DFT results

At the hybrid DFT (HSE06) level, tetragonal As2BaMnNi [I-4m2, tetragonal] (ferromagnetic alignment) shows a calculated band gap of 0.00 eV.